First-principles data

Q: What does HSE give for orthorhombic LaPtSi2 [Cmcm]?
A: The density of states N(E) averaged over approximately E_F ± 0.4 eV is 0.299 states/eV per atom.

Q: What does GGA-PBEsol give for orthorhombic Sr3Pd4Sb4 [Immm]?
A: The density of states N(E) averaged over approximately E_F ± 0.4 eV is 0.471 states/eV per atom.

Task: estimate the r2SCAN+SOC result for a tantalum-for-niobium substitution in cubic Nb3In [Pm-3n] (1 in 24) (remark: doubtful: the cells may differ in a second way, such as a distortion that only some of them made, so their differences needn't come from the stated change).
Answer: density of states N(E) averaged over approximately E_F ± 0.4 eV 1.165 states/eV per atom

Q: What does BEEF-vdW give for a hafnium-for-titanium substitution (site 2 of 2) in orthorhombic Ti3VC3 [Cmcm] (1 in 12)?
A: The density of states N(E) averaged over approximately E_F ± 0.4 eV is 0.452 states/eV per atom.

Task: estimate the r2SCAN+rVV10 result for cubic BaFeO3.
Answer: density of states N(E) averaged over approximately E_F ± 0.4 eV 0.160 states/eV per atom, spin polarisation in the vicinity of the Fermi level 36.79 % and largest single-site spin moment (m_max) 3.406 μ_B

Q: What does r²SCAN give for a palladium-for-platinum substitution in cubic RhPt3 [Pm-3m] (16.7% Pd)?
A: The density of states N(E) averaged over approximately E_F ± 0.4 eV is 1.537 states/eV per atom.

Task: estimate the TASK result for triclinic Ir2RhS8 [P-1].
Answer: density of states N(E) averaged over approximately E_F ± 0.4 eV 0.310 states/eV per atom

Q: What does HSE give for a neutral lithium antisite on the phosphorus site in orthorhombic LiEuPSe4 [Ama2] (28-atom cell)?
A: The density of states N(E) averaged over approximately E_F ± 0.4 eV is 0.207 states/eV per atom, the spin polarisation in the vicinity of the Fermi level is 82.70 %, the total magnetic moment per cell is 26 μ_B and the largest single-site spin moment (m_max) is 6.736 μ_B.

Task: estimate the DFT-LDA result for monoclinic Y3Zn4Ga4 [C2/m].
Answer: density of states N(E) averaged over approximately E_F ± 0.4 eV 0.280 states/eV per atom

Task: estimate the r²SCAN result for a neutral H interstitial in NbWMo2Se8 [Cm] (24-atom cell).
Answer: density of states N(E) averaged over approximately E_F ± 0.4 eV 0.328 states/eV per atom

Task: estimate the MS1 result for triclinic Co7Al12 [P-1].
Answer: density of states N(E) averaged over approximately E_F ± 0.4 eV 0.511 states/eV per atom

Q: What does BEEF-vdW give for a selenium-for-phosphorus substitution in trigonal SrYPt2P2 [P-3m1] (1 in 8)?
A: The density of states N(E) averaged over approximately E_F ± 0.4 eV is 0.289 states/eV per atom.

Q: What does r²SCAN give for a neutral vacancy on the iridium sublattice (4-fold site) in orthorhombic Mo2Ir3B5 [Imm2] (50-atom cell)?
A: The density of states N(E) averaged over approximately E_F ± 0.4 eV is 0.341 states/eV per atom.

Q: What does BEEF-vdW give for a neutral scandium antisite on the iridium site in trigonal Sc3Ir2NiSn3 [P31m] (27-atom cell)?
A: The density of states N(E) averaged over approximately E_F ± 0.4 eV is 0.447 states/eV per atom.

Q: What does HSE give for the neutral indium self-interstitial in monoclinic CuIn2Bi2 [C2/c] (30-atom cell)?
A: The density of states N(E) averaged over approximately E_F ± 0.4 eV is 0.343 states/eV per atom.

Q: What does SCAN+rVV10 give for tetragonal Ir4Rh5 [I4/mmm]?
A: The density of states N(E) averaged over approximately E_F ± 0.4 eV is 1.040 states/eV per atom.

Q: What does GGA-PBEsol give for a neutral vacancy on the nitrogen sublattice (next to 2 Mg, 3 Sc and 1 Ta) in monoclinic MgSc2TaN4 [P2/m] (32-atom cell)?
A: The density of states N(E) averaged over approximately E_F ± 0.4 eV is 0.193 states/eV per atom.

Task: estimate the GGA-PBEsol result for a neutral vacancy on the ruthenium sublattice (13-fold site) in tetragonal WRu3Si2 [P4/mmm] (24-atom cell).
Answer: density of states N(E) averaged over approximately E_F ± 0.4 eV 0.459 states/eV per atom

Q: What does HSE give for a neutral vacancy on the gallium sublattice (4-fold site) in tetragonal Ba2Zn4Ga3Si [P-4m2] (30-atom cell)?
A: The density of states N(E) averaged over approximately E_F ± 0.4 eV is 0.364 states/eV per atom.

Q: What does GGA-PBEsol give for a neutral vacancy on the fluorine sublattice (6-fold site) in tetragonal CsCuF3 [I4/mcm] (30-atom cell)?
A: The density of states N(E) averaged over approximately E_F ± 0.4 eV is 0.257 states/eV per atom.

Task: estimate the DFT-LDA result for O substituting for N (site 1 of 3) in Zr7C2N5 [P-1] (1 in 10).
Answer: density of states N(E) averaged over approximately E_F ± 0.4 eV 0.299 states/eV per atom

Task: estimate the optPBE-vdW result for an indium-for-antimony substitution in hexagonal Sc4CuC2Sb [P-6m2] (1 in 4).
Answer: density of states N(E) averaged over approximately E_F ± 0.4 eV 0.504 states/eV per atom

Task: estimate the GGA-PBEsol result for a nickel-for-manganese substitution in tetragonal MnAu4Ag [P4/mmm] (1 in 4) (remark: not the ground state).
Answer: density of states N(E) averaged over approximately E_F ± 0.4 eV 0.383 states/eV per atom, spin polarisation in the vicinity of the Fermi level -24.00 %, total magnetic moment per cell 12.78 μ_B and largest single-site spin moment (m_max) 3.986 μ_B

Task: estimate the GGA-PBEsol result for orthorhombic NiPt7Cu [Imm2].
Answer: density of states N(E) averaged over approximately E_F ± 0.4 eV 1.476 states/eV per atom and ΔE_mix vs. I4/mmm Ni8Cu and I4/mmm Pt8Cu -2.571 meV/atom